formula & space group & system & theory & remark & result & measured \\
\hline
CeRuSi$_3$(100) slab & I4mm, no. 107 & film 8.3 angstroms in thickness & PET-OMat-S (machine-learned potential) & - & surface energy σ 1.35 J/m2 & - \\
CaAg$_2$Cu$_9$ & C2/m, no. 12 & neutral O$_\text{i}$ center, 36-atom host supercell & r²SCAN & - & DOS within ~0.4 eV of E$_F$ 0.293 states/eV per atom & - \\
Hf$_2$TaS$_5$Te & P3m1, no. 156 & neutral Hf$_\text{i}$ center, 36-atom host supercell & HSE06+D3(BJ) & - & DOS within ~0.4 eV of E$_F$ 0.209 states/eV per atom & - \\
Rh$_7$In$_3$ & P-1, no. 2 & neutral V$_\text{Rh}$ center (site 4 of 4), 30-atom host supercell & r²SCAN & - & DOS within ~0.4 eV of E$_F$ 1.027 states/eV per atom & - \\
LaFeO3 & Pnma & - & HSE06 & - & largest on-site spin moment 4.128 μ_B & ordered moment = 4.6 μB (for Fe) \\
BaCuSi(11-20) slab & P-6m2, no. 187 & film 6.2 angstroms in thickness & r²SCAN & - & surface energy σ 0.78 J/m2 & - \\
Ba3In2Ge2 & Immm & (010) surface, 10.1 Å film & r²SCAN & - & DOS within ~0.2 eV of E$_F$ 0.625 states/eV per atom & - \\
Hf$_5$VNb$_2$Co$_4$ & I4/mmm, no. 139 & - & PBEsol & - & magnetization M 0.33 Bohr magnetons per atom & - \\
TiTaWAl(110) slab & F-43m, no. 216 & film 4.5 angstroms in thickness & r²SCAN & - & DOS within ~0.2 eV of E$_F$ 1.036 states/eV per atom & - \\
CdC$_4$N$_2$H$_4$Cl$_2$(100) slab & C2/m, no. 12 & film 5.8 angstroms in thickness & HSE06 & - & calculated VBM–CBM gap 3.62 eV & - \\
HfRuFeGa & F-43m, no. 216 & - & r²SCAN & - & E$_{form}$ -0.33 eV/atom & - \\
KO$_3$I(100) slab & P2$_1$/m, no. 11 & film 8.3 angstroms in thickness & WC & - & E$_{vac}$ − E$_{CBM}$ 2.76 eV & - \\
SmRh$_3$C & R-3m, no. 166 & - & PBEsol & - & DOS within ~0.4 eV of E$_F$ 1.774 states/eV per atom; spin polarisation near the Fermi level 80.38 %; largest on-site spin moment 5.208 μ_B & - \\
YAgCu & I4mm, no. 107 & - & r²SCAN & - & DOS within ~0.4 eV of E$_F$ 0.385 states/eV per atom & - \\
ordered PbSe$_{0.375}$S$_{0.375}$Te$_{0.25}$ & F222, no. 22 & - & HSE06 & - & density ρ 7.849 g/cc; average distance from each atom to its closest neighbor 3.043 angstrom; unit-cell edge length a 8.743 angstrom; lattice parameter b 12.39 angstrom; c-axis length 17.55 angstrom; mean nearest-neighbour (NN) distance of selenium for a coordination number of 6 3.079 angstrom & - \\
TiPdAl(10-10) slab & P6$_3$/mmc, no. 194 & film 3.8 angstroms in thickness & MS-B86bl & - & DOS within ~0.2 eV of E$_F$ 1.266 states/eV per atom & - \\
Hf$_4$PtPd & P4/mmm, no. 123 & Ti$_\text{Hf}$ center (next to 9 Hf, 1 Pd and 4 Pt), 12.5% Ti-doped & WC & - & DOS within ~0.4 eV of E$_F$ 0.644 states/eV per atom & - \\
Pb$_6$SeTe$_5$ & Pmmm, no. 47 & neutral V$_\text{Te}$ center (site 3 of 3), 24-atom cell, chemical potentials of the pure elements & vdW-DF-cx & doubtful: it includes the strain energy of another functional's geometry & formation energy 2.35 eV & - \\
SnGe4SSe4 & R3m & - & PBEsol & - & unit-cell edge length a 3.939 angstrom; c-axis length 49.77 angstrom & - \\
V$_2$WSi$_3$Ge$_3$ & C2, no. 5 & - & SCAN & doubtful: it includes the strain energy of another functional's geometry & ΔE$_{mix}$ vs. C222 V$_2$WSi$_6$ and C222 V$_2$WGe$_6$ 32.00 meV per atom & - \\
In2GaAlP4 & P3m1 & - & HSE06@PBE & - & calculated maximum bandgap in the neighbourhood of the Fermi energy 1.557 eV; calculated occupied-unoccupied gap 1.557 eV & Al0.25Ga0.25In0.5P (alloy, F-43m): band gap = 2.25 eV (disordered alloy, at direct-indirect crossover composition) \\
CaHgO2 & P63/mmc & - & LDA & - & calculated smallest valence-to-conduction band gap at the same k-point 2.235 eV & - \\
CuPtF$_6$(10-10) slab & R-3, no. 148 & film 7.2 angstroms in thickness & r²SCAN & - & average distance from each atom to its closest neighbor 1.873 angstrom; vertical distance between the film's topmost and bottommost nuclei 7.870 angstrom; smallest interatomic separation 1.723 angstrom & - \\
TiNb$_2$Si$_5$Ge & C2, no. 5 & - & optB88-vdW & doubtful: it includes the strain energy of another functional's geometry & ΔE$_{mix}$ vs. C222 TiNb$_2$Ge$_6$ and C222 TiNb$_2$Si$_6$ 11.98 meV per atom & - \\
ZrNbSb(100) slab & Pnma, no. 62 & film 7.3 angstroms in thickness & optB88-vdW & - & calculated VBM–CBM gap 0.00 eV & - \\
GeSi$_2$ & Pmna, no. 53 & Co$_\text{Si}$ center (next to 4 Si), substituted fraction x = 1/16 & mBJ & doubtful & net spin magnetic moment per cell 0.108 μ_B; largest on-site spin moment 0.117 μ_B & - \\
Mg2Ru2Sn & P4/mbm & (100) surface, 9.9 Å film & r²SCAN & - & average distance from each atom to its closest neighbor 2.566 angstrom; vertical distance between the film's topmost and bottommost nuclei 8.464 angstrom; smallest interatomic separation 2.334 angstrom & - \\
HfZr$_4$TiN$_6$ & P4mm, no. 99 & - & r²SCAN & - & DOS within ~0.4 eV of E$_F$ 0.353 states/eV per atom & - \\
MgCd2Te2Se & P1 & - & PET-OMat-S (machine-learned potential) & - & average volume per atom 33.3 Å³ per atom & - \\
Cs2KCdF6 & C2/m & neutral O interstitial, 30-atom cell, from the pure elements & r²SCAN & - & formation energy 2.07 eV & - \\
MgCu$_2$SiSe$_3$Te(010) slab & Cm, no. 8 & film 4.1 angstroms in thickness & HISS & - & calculated smallest valence-to-conduction band gap at the same k-point 2.952 eV & - \\
MgPtO$_3$(11-20) slab & R3c, no. 161 & film 10.3 angstroms in thickness & MACE-MPA-0 (machine-learned potential) & - & surface energy σ 1.51 J/m2 & - \\